Computed values

[r2SCAN] non-crystalline InGaZnO4 formed by cooling at 3 kelvin per picosecond, O atom (bonded to 2 Ga and 1 Zn; 3.73 Å from the defect) at interstitial H (charge -1; as a hydroxyl; nearest metals Ga at 2.4 Å, In at 2.4 Å, Zn at 2.4 Å, In at 2.7 Å and Ga at 3.4 Å) (remark: such values missed their lab check; a learned potential made the glass; metals trap two of the electrons, and in HSE06 such forms are almost never as stable as charge +1; includes a lasting rearrangement of the glass): quadrupole coupling C_Q of ¹⁷O = -3.55 MHz, field-gradient asymmetry η = 0.78